DFT results

Pb<sub>2</sub>SeTe in P4/mmm, no. 123 | HSEsol (remark: doubtful: it includes the strain energy of another functional's geometry) | energy relative to the Imma order: 13.82 meV/atom
Cs<sub>2</sub>Rb<sub>2</sub>TeSe in C2/c, no. 15, Imm2-type ordering | r²SCAN50 (remark: doubtful: it includes the strain energy of another functional's geometry) | energy relative to the Imma order: 0.013 meV/atom
Zr2SeS in Aem2 | DFT (r2SCAN) (remark: doubtful: it includes the strain energy of another functional's geometry) | energy relative to the Imma order: -7.680 meV/atom